{"compound": "A-lanthanum oxide", "system": "nearest-neighbor Hᵢ–Hᵢ pair, charge +2, at a 4-fold site of O, C1 but nearly Cs symmetry, local vibrational mode: the 4th highest of 6, a bend or wag of H across its bond to O", "method": "DFT (r2SCAN)", "isotope shift of the harmonic wavenumber (D in place of H at both of the defect's H) [cm-1]": -338.0, "harmonic H/D wavenumber ratio (D in place of H at both of the defect's H)": 1.405}
{"compound": "isolated Be⁰–Zr⁰ atom pair", "system": "lowest-energy state found, with respect to the isolated atoms", "method": "scalar-relativistic PBE0", "remark": "not checked against measurements", "interaction energy (1.4 Å apart) [eV]": 5.778, "interaction energy (1.5 Å apart) [eV]": 3.940, "interaction energy (1.6 Å apart) [eV]": 2.633, "interaction energy (1.8 Å apart) [eV]": 0.888, "interaction energy (2 Å apart) [eV]": -0.330, "interaction energy (2.2 Å apart) [eV]": -0.856}
{"compound": "polar orthorhombic (Pca21) Hf0.5Zr0.5O2 with Yb on 12.5% of the cation sites and compensating vacancies on 3.12% of the O sites", "system": "stress-free, one quasi-random Hf14Zr14Yb4O62 cell, single domain, axis 1 the long one and 3 along the polarization as counted from fluorite", "method": "hybrid DFT (HSE06)", "remark": "not checked against measurements", "elastic constant C11 [GPa]": 322, "elastic constant C22 [GPa]": 391, "elastic constant C33 [GPa]": 394, "elastic constant C23 [GPa]": 131, "elastic constant C13 [GPa]": 102, "elastic constant C12 [GPa]": 134}
{"compound": "bare (100) face of TiN", "system": "surface Ti atom (bonded to H and 5 N; 0.1 Å above the adsorbate-free surface's top heavy atom) beside reacted HF (split into F (on Ti) and H (on Ti)), 0.86 nm⁻² coverage", "method": "r2SCAN on r2SCAN+rVV10 geometries", "remark": "other products may be lower", "Bader charge of Ti (ground state) [e]": 1.89, "Bader charge of Ti (with the core hole, counting its charge) [e]": 1.50}